First-principles data

An In atom (bonded to 5 O; 3.76 Å from the defect) at interstitial H (charge -1; as H on metal; nearest metals Ga at 1.5 Å, Ga at 2.5 Å, Zn at 2.8 Å, Ga at 3.3 Å and Ga at 3.4 Å) in underdense amorphous InGaZnO4 of density 5.53 g/cm³ was studied in HSE06 on r²SCAN geometries (remark: such values missed their lab check, which had only other elements; a learned potential made the glass; usually not the lowest form at this charge; includes a lasting rearrangement of the glass), where its quadrupole coupling constant C_Q of ¹¹⁵In equals 175 MHz.